DFT results

r2SCAN run on Al1 Ge1 Ta1 (F222, orthorhombic) finished: elastic constant C44 = 60.3 GPa, elastic constant C55 = 49.2 GPa, elastic constant C66 = 107 GPa
r2SCAN run on CsRbHfO3 (Cmcm) finished: average volume per atom = 21.4 Å³/atom
r2SCAN+rVV10 run on CeBr3 (cerium bromide) (Cmcm, orthorhombic) finished: electron effective mass mn* (density of states) = 46 m_0, effective DOS Nc (T = 300 K) = 7.7e+21 cm^-3, gap to the next-higher conduction band in the same spin channel = 0.00 eV, effective hole mass for density of states calculations = 22 m_0, valence band effective density of states Nv at 300 K = 2.6e+21 cm^-3, E(VB) − E(VB−1) in the spin channel of the valence-band maximum = 1.25 eV
r2SCAN+rVV10 run on C24H26O6S2 (P-1, triclinic) finished: enthalpy of formation = -0.24 eV/atom